Q: What does PBEsol + Boltzmann transport with a constant relaxation time give for YNi4As2 [P42/mnm] (cell and coordinates from the r²SCAN meta-GGA) (remark: the same calculation in r2SCAN missed its lab check on Hall coefficients for a constant mean free path; a component's sign depends on the scattering that is assumed)?
A: The ordinary low-field Hall coefficient RH for B ∥ a at 295 K (negative for electrons) is 2.20 ×10⁻¹⁰ m³/C, the low-field ordinary Hall coefficient RH at 295 K for B ∥ c is 7.66 ×10⁻¹⁰ m³/C and the 295 K ordinary Hall coeff. (low field, avg. over directions, − for electrons, + for holes) is 4.02 ×10⁻¹⁰ m³/C.

Q: What does r2SCAN + Boltzmann transport with a constant relaxation time give for CsCl-type MgPd [Pm-3m] (r2SCAN structure) (remark: this method missed its lab check on Hall coefficients for a constant mean free path; the lattice has imaginary phonons at 295 K in one or more functionals)?
A: The ordinary RH at 295 K (low-field limit, negative if electron-like) is -0.159 ×10⁻¹⁰ m³/C.

Q: What does HSE06 + Boltzmann transport with a constant mean free path give for LiNi2P2 [I4/mmm] (cell and coordinates from the r²SCAN meta-GGA) (remark: the same calculation in r2SCAN missed its lab check; a component's sign depends on the scattering that is assumed)?
A: The ordinary low-field Hall coefficient RH for B ∥ a at 295 K (negative for electrons) is -1.89 ×10⁻¹⁰ m³/C, the low-field ordinary Hall coefficient RH at 295 K for B ∥ c is 0.587 ×10⁻¹⁰ m³/C and the 295 K ordinary Hall coeff. (low field, avg. over directions, − for electrons, + for holes) is -1.06 ×10⁻¹⁰ m³/C.

Q: What does PBEsol + Boltzmann transport with a constant relaxation time give for antifluorite Rh2As (cell and coordinates from the r²SCAN meta-GGA) (remark: the same calculation in r2SCAN missed its lab check on Hall coefficients for a constant mean free path)?
A: The ordinary RH at 295 K (low-field limit, negative if electron-like) is 2.22 ×10⁻¹⁰ m³/C.

Task: estimate the LAK + Boltzmann transport with a constant mean free path result for Li2BaSi [Pmmn] (at the r2SCAN equilibrium geometry, lattice constants ordered a < c < b) (remark: the same calculation in r2SCAN missed its lab check; its Fermi surface is small, so slight doping could change this greatly; the mean Hall coefficient's sign depends on the scattering that is assumed; so anisotropic that a polycrystal's value can lie far from the mean).
Answer: ordinary low-field Hall coefficient RH for B ∥ a at 295 K (negative for electrons) -263 ×10⁻¹⁰ m³/C, low-field ordinary Hall constant at 295 K for a field applied along the b direction (positive if hole-like) -499 ×10⁻¹⁰ m³/C, low-field ordinary Hall coefficient RH at 295 K for B ∥ c 981 ×10⁻¹⁰ m³/C and 295 K ordinary Hall coeff. (low field, avg. over directions, − for electrons, + for holes) 72.9 ×10⁻¹⁰ m³/C

Task: estimate the r2SCAN + Boltzmann transport with a constant relaxation time result for Re2C [P63/mmc] (cell and coordinates from the r²SCAN meta-GGA) (remark: this method missed its lab check on Hall coefficients for a constant mean free path; so anisotropic that a polycrystal's value can lie far from the mean).
Answer: ordinary low-field Hall coefficient RH for B ∥ a at 295 K (negative for electrons) 0.828 ×10⁻¹⁰ m³/C, low-field ordinary Hall coefficient RH at 295 K for B ∥ c -2.07 ×10⁻¹⁰ m³/C and 295 K ordinary Hall coeff. (low field, avg. over directions, − for electrons, + for holes) -0.138 ×10⁻¹⁰ m³/C

Task: estimate the LAK + Boltzmann transport with a constant relaxation time result for Sc2Pd [Fd-3m] (cell and coordinates from the r²SCAN meta-GGA) (remark: the same calculation in r2SCAN missed its lab check on Hall coefficients for a constant mean free path; it has a gap, or nearly one, in some functional, so may be no metal).
Answer: ordinary RH at 295 K (low-field limit, negative if electron-like) 0.458 ×10⁻¹⁰ m³/C

Q: What does PBEsol + Boltzmann transport with electron-phonon scattering give for Li2PdGa [F-43m] (remark: the same calculation in r2SCAN missed its lab check on Hall coefficients for a constant mean free path)?
A: The ordinary RH at 295 K (low-field limit, negative if electron-like) is 0.742 ×10⁻¹⁰ m³/C and the phonon-limited Hall mobility μH at 295 K is 9.0 cm2/V·s.

Q: What does PBEsol + Boltzmann transport with a constant relaxation time give for LaTiGe3 [P63/mmc] (r2SCAN structure) (remark: the same calculation in r2SCAN missed its lab check on Hall coefficients for a constant mean free path; a component's sign depends on the scattering that is assumed)?
A: The ordinary low-field Hall coefficient RH for B ∥ a at 295 K (negative for electrons) is -0.299 ×10⁻¹⁰ m³/C, the low-field ordinary Hall coefficient RH at 295 K for B ∥ c is -0.087 ×10⁻¹⁰ m³/C and the 295 K ordinary Hall coeff. (low field, avg. over directions, − for electrons, + for holes) is -0.228 ×10⁻¹⁰ m³/C.

Task: estimate the LAK + Boltzmann transport with a constant relaxation time result for AuCd-type MoPt (r²SCAN meta-GGA geometry, axes labelled c, a, b from longest to shortest) (remark: the same calculation in r2SCAN missed its lab check on Hall coefficients for a constant mean free path; so anisotropic that a polycrystal's value can lie far from the mean).
Answer: ordinary low-field Hall coefficient RH for B ∥ a at 295 K (negative for electrons) 3.02 ×10⁻¹⁰ m³/C, low-field ordinary Hall constant at 295 K for a field applied along the b direction (positive if hole-like) 5.53 ×10⁻¹⁰ m³/C, low-field ordinary Hall coefficient RH at 295 K for B ∥ c 1.30 ×10⁻¹⁰ m³/C and 295 K ordinary Hall coeff. (low field, avg. over directions, − for electrons, + for holes) 3.28 ×10⁻¹⁰ m³/C

Task: estimate the HSE06 + Boltzmann transport with a constant relaxation time result for Ca4Pd4Si3 [C2/c] (r2SCAN-relaxed structure, b < c < a) (remark: the same calculation in r2SCAN missed its lab check on Hall coefficients for a constant mean free path).
Answer: 295 K ordinary Hall coeff. (low field, avg. over directions, − for electrons, + for holes) 4.14 ×10⁻¹⁰ m³/C

Q: What does r2SCAN + Boltzmann transport with a constant mean free path give for Ti2Rh6B [Fm-3m] (r2SCAN structure) (remark: this method missed its lab check; the bands' parts of the mean Hall coefficient nearly cancel, so unequal scattering could change even its sign)?
A: The ordinary RH at 295 K (low-field limit, negative if electron-like) is 0.159 ×10⁻¹⁰ m³/C.

Q: What does LAK + Boltzmann transport with a constant mean free path give for orthorhombic MoB (geometry optimized at the r²SCAN level, axis convention c < a < b) (remark: the same calculation in r2SCAN missed its lab check)?
A: The ordinary low-field Hall coefficient RH for B ∥ a at 295 K (negative for electrons) is -0.575 ×10⁻¹⁰ m³/C, the low-field ordinary Hall constant at 295 K for a field applied along the b direction (positive if hole-like) is -0.580 ×10⁻¹⁰ m³/C, the low-field ordinary Hall coefficient RH at 295 K for B ∥ c is -1.22 ×10⁻¹⁰ m³/C and the 295 K ordinary Hall coeff. (low field, avg. over directions, − for electrons, + for holes) is -0.791 ×10⁻¹⁰ m³/C.

Task: estimate the HSE06 + Boltzmann transport with a constant relaxation time result for Chevrel-phase AgMo6Se8 (cell and coordinates from the r²SCAN meta-GGA) (remark: the same calculation in r2SCAN missed its lab check on Hall coefficients for a constant mean free path).
Answer: ordinary low-field Hall coefficient RH for B ∥ a at 295 K (negative for electrons) 4.53 ×10⁻¹⁰ m³/C, low-field ordinary Hall coefficient RH at 295 K for B ∥ c 7.72 ×10⁻¹⁰ m³/C and 295 K ordinary Hall coeff. (low field, avg. over directions, − for electrons, + for holes) 5.59 ×10⁻¹⁰ m³/C

Q: What does r2SCAN + Boltzmann transport with a constant relaxation time give for CoPtO2 [R-3m] (cell and coordinates from the r²SCAN meta-GGA) (remark: this method missed its lab check on Hall coefficients for a constant mean free path; the mean Hall coefficient's sign depends on the scattering that is assumed; may not be converged; so anisotropic that a polycrystal's value can lie far from the mean; numerically unsure, as it hardly conducts in one direction)?
A: The ordinary low-field Hall coefficient RH for B ∥ a at 295 K (negative for electrons) is -0.214 ×10⁻¹⁰ m³/C, the low-field ordinary Hall coefficient RH at 295 K for B ∥ c is -3.04 ×10⁻¹⁰ m³/C and the 295 K ordinary Hall coeff. (low field, avg. over directions, − for electrons, + for holes) is -1.16 ×10⁻¹⁰ m³/C.

Task: estimate the LAK + Boltzmann transport with a constant relaxation time result for LaIr3Ge2 [P6/mmm] (cell and coordinates from the r²SCAN meta-GGA) (remark: the same calculation in r2SCAN missed its lab check on Hall coefficients for a constant mean free path; so anisotropic that a polycrystal's value can lie far from the mean).
Answer: ordinary low-field Hall coefficient RH for B ∥ a at 295 K (negative for electrons) 1.29 ×10⁻¹⁰ m³/C, low-field ordinary Hall coefficient RH at 295 K for B ∥ c -11.7 ×10⁻¹⁰ m³/C and 295 K ordinary Hall coeff. (low field, avg. over directions, − for electrons, + for holes) -3.04 ×10⁻¹⁰ m³/C

Task: estimate the r2SCAN + Boltzmann transport with a constant mean free path result for rutile NbO2 [P42/mnm] (r2SCAN structure) (remark: this method missed its lab check; the lattice has imaginary phonons at 295 K in one or more functionals; so anisotropic that a polycrystal's value can lie far from the mean).
Answer: ordinary low-field Hall coefficient RH for B ∥ a at 295 K (negative for electrons) -1.96 ×10⁻¹⁰ m³/C, low-field ordinary Hall coefficient RH at 295 K for B ∥ c -0.744 ×10⁻¹⁰ m³/C and 295 K ordinary Hall coeff. (low field, avg. over directions, − for electrons, + for holes) -1.55 ×10⁻¹⁰ m³/C

Task: estimate the PBEsol + Boltzmann transport with a constant mean free path result for CrB-type HfNi (at the r2SCAN equilibrium geometry, lattice constants ordered a < c < b) (remark: the same calculation in r2SCAN missed its lab check; a component's sign depends on the scattering that is assumed).
Answer: ordinary low-field Hall coefficient RH for B ∥ a at 295 K (negative for electrons) -0.541 ×10⁻¹⁰ m³/C, low-field ordinary Hall constant at 295 K for a field applied along the b direction (positive if hole-like) 0.566 ×10⁻¹⁰ m³/C, low-field ordinary Hall coefficient RH at 295 K for B ∥ c -1.20 ×10⁻¹⁰ m³/C and 295 K ordinary Hall coeff. (low field, avg. over directions, − for electrons, + for holes) -0.390 ×10⁻¹⁰ m³/C

Task: estimate the r2SCAN+SOC + Boltzmann transport with a constant relaxation time result for Y3AlC [Pm-3m] (r2SCAN structure) (remark: the same calculation in r2SCAN missed its lab check on Hall coefficients for a constant mean free path; its Fermi surface is small, so slight doping could change this greatly).
Answer: ordinary RH at 295 K (low-field limit, negative if electron-like) -271 ×10⁻¹⁰ m³/C

Q: What does LAK + Boltzmann transport with a constant mean free path give for InBi [P4/nmm] (cell and coordinates from the r²SCAN meta-GGA) (remark: the same calculation in r2SCAN missed its lab check; without dispersion, so weakly bound layers or chains may lie too far apart; the mean Hall coefficient's sign depends on the scattering that is assumed)?
A: The ordinary low-field Hall coefficient RH for B ∥ a at 295 K (negative for electrons) is 2.21 ×10⁻¹⁰ m³/C, the low-field ordinary Hall coefficient RH at 295 K for B ∥ c is 9.80 ×10⁻¹⁰ m³/C and the 295 K ordinary Hall coeff. (low field, avg. over directions, − for electrons, + for holes) is 4.75 ×10⁻¹⁰ m³/C.

Q: What does LAK + Boltzmann transport with a constant relaxation time give for BaAg2Sn2 [I4/mmm] (r2SCAN structure) (remark: the same calculation in r2SCAN missed its lab check on Hall coefficients for a constant mean free path)?
A: The ordinary low-field Hall coefficient RH for B ∥ a at 295 K (negative for electrons) is 1.79 ×10⁻¹⁰ m³/C, the low-field ordinary Hall coefficient RH at 295 K for B ∥ c is -0.125 ×10⁻¹⁰ m³/C and the 295 K ordinary Hall coeff. (low field, avg. over directions, − for electrons, + for holes) is 1.15 ×10⁻¹⁰ m³/C.

Q: What does HSE06 + Boltzmann transport with a constant relaxation time give for VCoB3 [Cmcm] (r2SCAN structure, axes c < a < b) (remark: the same calculation in r2SCAN missed its lab check on Hall coefficients for a constant mean free path; the mean Hall coefficient's sign depends on the scattering that is assumed; so anisotropic that a polycrystal's value can lie far from the mean)?
A: The ordinary low-field Hall coefficient RH for B ∥ a at 295 K (negative for electrons) is -0.327 ×10⁻¹⁰ m³/C, the low-field ordinary Hall constant at 295 K for a field applied along the b direction (positive if hole-like) is -0.637 ×10⁻¹⁰ m³/C, the low-field ordinary Hall coefficient RH at 295 K for B ∥ c is 3.32 ×10⁻¹⁰ m³/C and the 295 K ordinary Hall coeff. (low field, avg. over directions, − for electrons, + for holes) is 0.785 ×10⁻¹⁰ m³/C.

Q: What does LAK + Boltzmann transport with a constant relaxation time give for NbNiGe [Pnma] (r²SCAN meta-GGA geometry, axes labelled c, a, b from longest to shortest) (remark: the same calculation in r2SCAN missed its lab check on Hall coefficients for a constant mean free path; so anisotropic that a polycrystal's value can lie far from the mean)?
A: The ordinary low-field Hall coefficient RH for B ∥ a at 295 K (negative for electrons) is -3.98 ×10⁻¹⁰ m³/C, the low-field ordinary Hall constant at 295 K for a field applied along the b direction (positive if hole-like) is 0.032 ×10⁻¹⁰ m³/C, the low-field ordinary Hall coefficient RH at 295 K for B ∥ c is -3.97 ×10⁻¹⁰ m³/C and the 295 K ordinary Hall coeff. (low field, avg. over directions, − for electrons, + for holes) is -2.64 ×10⁻¹⁰ m³/C.

Q: What does r2SCAN + Boltzmann transport with a constant mean free path give for Rh3Se8 [R-3] (cell and coordinates from the r²SCAN meta-GGA) (remark: this method missed its lab check; so anisotropic that a polycrystal's value can lie far from the mean)?
A: The ordinary low-field Hall coefficient RH for B ∥ a at 295 K (negative for electrons) is -17.6 ×10⁻¹⁰ m³/C, the low-field ordinary Hall coefficient RH at 295 K for B ∥ c is -12.7 ×10⁻¹⁰ m³/C and the 295 K ordinary Hall coeff. (low field, avg. over directions, − for electrons, + for holes) is -15.9 ×10⁻¹⁰ m³/C.

Q: What does HSE06 + Boltzmann transport with a constant relaxation time give for Y5Pt3 [P63/mcm] (r2SCAN structure) (remark: the same calculation in r2SCAN missed its lab check on Hall coefficients for a constant mean free path; the mean Hall coefficient's sign depends on the scattering that is assumed; so anisotropic that a polycrystal's value can lie far from the mean)?
A: The ordinary low-field Hall coefficient RH for B ∥ a at 295 K (negative for electrons) is 0.754 ×10⁻¹⁰ m³/C, the low-field ordinary Hall coefficient RH at 295 K for B ∥ c is 1.02 ×10⁻¹⁰ m³/C and the 295 K ordinary Hall coeff. (low field, avg. over directions, − for electrons, + for holes) is 0.844 ×10⁻¹⁰ m³/C.

Q: What does r2SCAN+SOC + Boltzmann transport with a constant relaxation time give for Mo2Ni6P3 [Pmmn] (at the r2SCAN equilibrium geometry, lattice constants ordered a < c < b) (remark: the same calculation in r2SCAN missed its lab check on Hall coefficients for a constant mean free path)?
A: The ordinary low-field Hall coefficient RH for B ∥ a at 295 K (negative for electrons) is -1.15 ×10⁻¹⁰ m³/C, the low-field ordinary Hall constant at 295 K for a field applied along the b direction (positive if hole-like) is 7.71 ×10⁻¹⁰ m³/C, the low-field ordinary Hall coefficient RH at 295 K for B ∥ c is 3.60 ×10⁻¹⁰ m³/C and the 295 K ordinary Hall coeff. (low field, avg. over directions, − for electrons, + for holes) is 3.39 ×10⁻¹⁰ m³/C.

Task: estimate the PBEsol + Boltzmann transport with a constant mean free path result for KCu4Se3 [P4/mmm] (cell and coordinates from the r²SCAN meta-GGA) (remark: the same calculation in r2SCAN missed its lab check; so anisotropic that a polycrystal's value can lie far from the mean).
Answer: ordinary low-field Hall coefficient RH for B ∥ a at 295 K (negative for electrons) 12.4 ×10⁻¹⁰ m³/C, low-field ordinary Hall coefficient RH at 295 K for B ∥ c 5.42 ×10⁻¹⁰ m³/C and 295 K ordinary Hall coeff. (low field, avg. over directions, − for electrons, + for holes) 10.0 ×10⁻¹⁰ m³/C

Task: estimate the r2SCAN + Boltzmann transport with a constant mean free path result for YCd3 [Fm-3m] (cell and coordinates from the r²SCAN meta-GGA) (remark: this method missed its lab check).
Answer: ordinary RH at 295 K (low-field limit, negative if electron-like) -4.29 ×10⁻¹⁰ m³/C

Q: What does r2SCAN + Boltzmann transport with a constant mean free path give for Chevrel phase LuMo6S8 (cell and coordinates from the r²SCAN meta-GGA) (remark: this method missed its lab check; so anisotropic that a polycrystal's value can lie far from the mean)?
A: The ordinary low-field Hall coefficient RH for B ∥ a at 295 K (negative for electrons) is 11.8 ×10⁻¹⁰ m³/C, the low-field ordinary Hall coefficient RH at 295 K for B ∥ c is 28.7 ×10⁻¹⁰ m³/C and the 295 K ordinary Hall coeff. (low field, avg. over directions, − for electrons, + for holes) is 17.4 ×10⁻¹⁰ m³/C.

Q: What does HSE06 + Boltzmann transport with a constant relaxation time give for SrIn2 [P63/mmc] (cell and coordinates from the r²SCAN meta-GGA) (remark: the same calculation in r2SCAN missed its lab check on Hall coefficients for a constant mean free path; the mean Hall coefficient's sign depends on the scattering that is assumed; may not be converged; so anisotropic that a polycrystal's value can lie far from the mean)?
A: The ordinary low-field Hall coefficient RH for B ∥ a at 295 K (negative for electrons) is 86.2 ×10⁻¹⁰ m³/C, the low-field ordinary Hall coefficient RH at 295 K for B ∥ c is 6.63 ×10⁻¹⁰ m³/C and the 295 K ordinary Hall coeff. (low field, avg. over directions, − for electrons, + for holes) is 59.7 ×10⁻¹⁰ m³/C.

Q: What does PBEsol + Boltzmann transport with a constant mean free path give for γ2′-AuCd (r²SCAN meta-GGA geometry, axes labelled c, a, b from longest to shortest) (remark: the same calculation in r2SCAN missed its lab check; the mean Hall coefficient's sign depends on the scattering that is assumed)?
A: The ordinary low-field Hall coefficient RH for B ∥ a at 295 K (negative for electrons) is 0.616 ×10⁻¹⁰ m³/C, the low-field ordinary Hall constant at 295 K for a field applied along the b direction (positive if hole-like) is -0.189 ×10⁻¹⁰ m³/C, the low-field ordinary Hall coefficient RH at 295 K for B ∥ c is 0.437 ×10⁻¹⁰ m³/C and the 295 K ordinary Hall coeff. (low field, avg. over directions, − for electrons, + for holes) is 0.288 ×10⁻¹⁰ m³/C.

Task: estimate the r2SCAN + Boltzmann transport with a constant mean free path result for W (cell and coordinates from the r²SCAN meta-GGA) (remark: this method missed its lab check; the mean Hall coefficient's sign depends on the scattering that is assumed; the bands' parts of the mean Hall coefficient nearly cancel, so unequal scattering could change even its sign).
Answer: ordinary RH at 295 K (low-field limit, negative if electron-like) -0.597 ×10⁻¹⁰ m³/C